DFT results

thermal ALD of CoSi on Co/Si-terminated CoSi(100) using CoCl$_{2}$(tmeda) followed by SiH$_{3}$N(CH$_{3}$)$_{2}$, doses: 10 Pa for 2 s then 100 Pa for 10 s, with 5 s purges, tmeda: tetramethylethylenediamine; a mean-field microkinetic model on r2SCAN+rVV10//rev-vdW-DF2 (worse than guessing on published processes) (remark: this model missed its lab check; growth from the precursor alone may be false; the precursor already loosens a ligand as it lands; the model has no sink for the precursor's carbon, so any that stays limits growth; some by-products' volatility is assumed; the slab's lower magnetic state isn't used; no growth of CoSi, with solid SiC favoured; that may be false, as this functional puts deposition too far uphill; not yet steady); net Co growth per cycle (200 °C) 0.076 atoms/nm²; net Si growth per cycle (200 °C) 0.15 atoms/nm²
CoSi$_{2}$ deposition on silicon-terminated CoSi$_{2}$(111) by thermal ALD with alternating pulses of Co[MeC(NMe)2]2 (first) and SiH$_{4}$, doses: 10 Pa for 2 s then 100 Pa for 10 s, with 5 s purges, Me-amd: N,N'-dimethylacetamidinate; a mean-field microkinetic model on RPBE//rev-vdW-DF2 (worse than guessing on published processes) (remark: this model missed its lab check; growth from the precursor alone may be false; the precursor already loosens a ligand as it lands; the model has no sink for the precursor's carbon, so any that stays limits growth; self-limited growth; the amount may depend on the film's assumed reach); net Co growth per cycle (400 °C) 22 atoms/nm²; net Si growth per cycle (400 °C) 44 atoms/nm²
thermal atomic layer deposition of Co on Co(0001) from Co(CO)$_{3}$(NO) and HCOOH, with Co(CO)$_{3}$(NO) dosed first, doses: 10 Pa for 2 s then 100 Pa for 10 s, with 5 s purges; a mean-field microkinetic model on optB88-vdW//rev-vdW-DF2 (worse than guessing on published processes) (remark: this model missed its lab check; the model has no sink for the precursor's carbon, so any that stays limits growth; no growth of Co, with solid CoN (which is unstable to its elements at 300 °C, and so stands for an impure film) favoured; that may be false, as this functional puts deposition too far uphill); net Co growth per cycle (100 °C) 0.00 atoms/nm²